Simulation summary

compound, symmetry, theory, result
orthorhombic AlCuNa2As2, Ibam, r²SCAN, "hole eff. mass (c direction) 0.22 m0; a-axis hole mass mh,a 0.43 m0; mh* along b 3.4 m0"
monoclinic Na4CmO4, C2/m, r²SCAN, mh* along b 1.4 m0; hole effective mass mh* at 5° from [100] 14 m0
MnVO3, Cmcm, r2SCAN+U, "a-axis hole mass mh,a 3.4 m0; hole eff. mass (c direction) 4.1 m0"
tetragonal copper thiophosphate (Cu3PS4), I-42m, r²SCAN, basal-plane hole effective mass 0.88 m0; hole eff. mass (c direction) 0.76 m0
orthorhombic CuBaSi2As3, Pnma, r²SCAN, "hole eff. mass (c direction) 0.52 m0; a-axis hole mass mh,a 1.0 m0; mh* along b 1.4 m0"
beta-cadmium orthotellurate, -, r²SCAN, basal-plane hole effective mass 3.0 m0; hole eff. mass (c direction) 3.5 m0
trigonal CTAS (Ca3Al3TaSi2O14), P321, r²SCAN, basal-plane hole effective mass 13 m0; hole eff. mass (c direction) 2.4 m0
Ca2AlSbO6, P21/c, r²SCAN, hole effective mass at 6 degrees from the crystallographic c direction 2.1 m0; hole effective mass at 6° from the normal to the bc plane 2.1 m0; mh* along b 3.1 m0
rhombohedral Mn3Na2Br8, R-3m, r2SCAN+U+rVV10, basal-plane hole effective mass 1.7 m0
tetragonal VHgTl2Cl6, I4/m, r2SCAN+U+rVV10, basal-plane hole effective mass 5.1 m0; hole eff. mass (c direction) 7.6 m0
rhombohedral SnMn2CeO6, R3, r2SCAN+U, basal-plane hole effective mass 7.3 m0; hole eff. mass (c direction) 8.2 m0
rhombohedral CoCaF6, R-3, r2SCAN+U, basal-plane hole effective mass 5.1 m0; hole eff. mass (c direction) 16 m0